Calculated properties

According to r2SCAN+rVV10, a lead dopant on an antimony site (PbSb) in stibnite antimony trisulfide (4c Wyckoff site, 6 S neighbors, mean distance 2.84 Å) has a d_min(Pb–S), q = +1 of 2.82 Å and an off-center distance of the Pb dopant, charge state +1 of 0.58 Å.